Q: What does r2SCAN give for a (100)-oriented Zr₃GeO₇ surface (C2/c)?
A: The surface energy is 0.05 J/m2.

Q: What does PBEsol give for a (205̄)-oriented Lu₄Hf₆Ga₂N₅ surface (C2/m)?
A: The surface energy is 2.02 J/m2.

Q: What does r2SCAN give for a (116)-oriented Ba₃AgCdS₃F₃ surface (P4̄m2)?
A: The surface energy is 0.57 J/m2.

Task: estimate the r2SCAN result for a (12̄1)-oriented NiAl₆TiO₁₂ surface (P1̄).
Answer: surface energy 1.81 J/m2

Task: estimate the r2SCAN+rVV10 result for the (011) surface of SnGeP4N8 (Pc).
Answer: surface energy 1.22 J/m2

Q: What does r2SCAN give for a (101̄7)-oriented Zn₂AuAlSe₄ surface (R3̄m)?
A: The surface energy is 0.39 J/m2.

Task: estimate the r2SCAN result for a (321)-oriented A15 Mo₃Pt surface (Pm3̄n).
Answer: surface energy 2.89 J/m2

Task: estimate the r2SCAN result for the (001) face of Zn₂GaO₂(BO₃) (Pbam).
Answer: surface energy 0.88 J/m2

Task: estimate the r2SCAN result for a (110)-oriented orthorhombic-I hafnium oxide surface.
Answer: surface energy 1.69 J/m2

Task: estimate the r2SCAN+rVV10 result for a (011̄7)-oriented ordered Ga₀.₂₅Al₀.₇₅Te surface (P3m1) (remark: may be polar).
Answer: surface energy 0.44 J/m2

Task: estimate the r2SCAN+rVV10 result for the (10-11) surface of WC-type ZrS (P-6m2).
Answer: surface energy 1.88 J/m2

Task: estimate the r2SCAN+rVV10 result for the (112) surface of Ac5AgS4 (P4/mmm).
Answer: surface energy 0.87 J/m2

Q: What does r2SCAN give for the (0001) surface of Ni5Al4Ge2 (P-3m1) (no spin)?
A: The surface energy is 0.81 J/m2.

Q: What does r2SCAN give for a (101̄0)-oriented Mg₁₆TeSe₁₂S₃ surface (P6₃/mmc)?
A: The surface energy is 0.65 J/m2.

Task: estimate the r2SCAN result for the (010) surface of AgInGeS4 (Pna21).
Answer: surface energy 0.27 J/m2

Task: estimate the r2SCAN result for a (301)-oriented Na₂Sr₂(O₂)₃ surface (I2₁3) (remark: may be polar).
Answer: surface energy 0.71 J/m2